Calculated properties

Formula, Space group, Theory, Remark, Result
Hf2 Ni1 S4, Cm, r2SCAN+rVV10, doubtful: the gap is so narrow that the bands may be inverted, orientationally averaged effective hole mass (harmonic average) 0.446 m0
potassium nitrite, Cm, DD-RSH-CAM, -, calculated VBM–CBM gap 8.49 eV